DFT results

We ran HSE06 hybrid DFT on Ge2O6Zr in Pbcn, #60 and found that its calculated least direct gap is 4.82 eV and its calculated band gap with spin-orbit coupling is 4.82 eV.
When a v(Ti)⁰ center in half-Heusler RhSbTi in F-43m, #216 (titanium chemical potential at its upper limit) is calculated with r2SCAN meta-GGA, the formation energy is 4.05 eV.
When Bi3NbO28Y12 in C2/m, #12 is calculated with r2SCANh, the net magnetic moment is 0.00 μB/atom.
We ran r2SCAN meta-GGA on GeHfMo(101) in Pnma, #62 and found that its surface energy is 2.24 J/m2.
When Fe3Zn5 in Cmmm, #65 is calculated with r2SCAN meta-GGA, the elongation of the equilibrium shape is 1.037, the flatness of the equilibrium shape is 1, the share of the equilibrium shape on its main form of face is 54 %, the mean surface energy of the equilibrium shape is 1.57 J/m², the formation energy of a 5 nm particle is 0.151 eV per atom and the sphericity of the equilibrium shape is 0.94.
When ErCu8Al4 in I4/mmm is calculated with r2SCAN meta-GGA, the volume is 13.7 Å³/atom.
We ran r2SCAN meta-GGA on Ca2InOsO6 in P21/c and found that its largest atomic moment is 1.38 μB, its magnetisation is 0.00 T and its lead of parallel spins over the best other order is -16 meV per magnetic atom.
We ran G0W0 with spin-orbit coupling on Be4CdTe5 in I-4m2, #119 and found that its calculated band gap is 2.67 eV.
When Ge2LiN3(110) in Cmc2_1, #36 is calculated with r2SCAN+rVV10, the surface energy is 1.71 J/m2.
We ran r2SCAN meta-GGA on YHf3Ir2 in Fd-3m and found that its bulk modulus is 121 GPa.
We ran r2SCAN+rVV10 on SrCa4O5 in R-3m and found that its volume is 14.3 Å³/atom.
When BHf4N3 in Pm-3m, #221 (temperature: 300) is calculated with Boltzmann equation in PET-MAD, on a structure that the potential relaxed and DFT didn't (remark: without scattering by electrons; metallic, and in good metals electrons carry most of the heat; the lattice part leaves out scattering by electrons, so may be too high), the mean lattice thermal conductivity at 300 K by the Boltzmann equation in a learned potential is 29.45 W/(m K), the lattice thermal conductivity in its best direction at 300 K by the Boltzmann equation in a learned potential is 29.45 W/(m K), the lattice thermal conductivity in its worst direction at 300 K by the Boltzmann equation in a learned potential is 29.45 W/(m K), the ratio of the best direction's lattice thermal conductivity to the worst's at 300 K by the Boltzmann equation in a learned potential is 1.00, the mean lattice thermal conductivity with one isotope of each element at 300 K by the Boltzmann equation in a learned potential is 31.37 W/(m K) and the lattice thermal conductivity along a at 300 K by the Boltzmann equation in a learned potential is 29.45 W/(m K).